First-principles data

bare Cu(111) versus bare amorphous Al2O3, initial uptake of methoxo(methyl)bis(methylcyclopentadienyl)hafnium with no inhibitor, precursor pressure at the surface 10 Pa / transition-state theory on optB88-vdW//r2SCAN+rVV10 (no better than guessing on published processes) (remark: r2SCAN+rVV10 missed its lab check on sticking probabilities; first steps on ideal surfaces, not a film's selectivity; one patch of a glass that a learned potential made; the limits are for a further step that takes 1 s or no time; this approach missed its lab check on selectivity; uptake on Cu(111) may be too high; uptake on bare Al2O3 may be too high) / lower limit of log10 of the uptake rate on Cu(111) over that on bare Al2O3 (150 °C): -10.3 / lower limit of log10 of the uptake rate on Cu(111) over that on bare Al2O3 (250 °C): -9.7 / lower limit of log10 of the uptake rate on Cu(111) over that on bare Al2O3 (350 °C): -9.3 / upper limit of log10 of the uptake rate on Cu(111) over that on bare Al2O3 (150 °C): -2.1 / upper limit of log10 of the uptake rate on Cu(111) over that on bare Al2O3 (250 °C): -3.1 / upper limit of log10 of the uptake rate on Cu(111) over that on bare Al2O3 (350 °C): -3.7